Calculated properties

According to r2SCAN+U, cubic Rb2KFeF6 has a theoretical density of 3.61 g/cc and an energy above the lowest-energy combination of other phases of -25 meV per atom. At the r2SCAN+U+rVV10 level, NiCoO2(OH)2 in P1 shows a theoretical density of 4.86 g/cc and an energy above the lowest-energy combination of other phases of 28 meV per atom. According to DFT (PBE), cubic tricesium antimonide (treated as non-magnetic) has a theoretical density of 4.25 g/cc and an E_coh of 1.55 eV per atom. In experiments on Cs3Sb (cubic, Fm-3m), the density is 4.4 g/cm³. According to r2SCAN+rVV10, WMo2Br12 in P-31m has a theoretical density of 5.19 g/cc, an energy above the lowest-energy combination of other phases of 0 meV per atom and an E_coh of 3.21 eV per atom.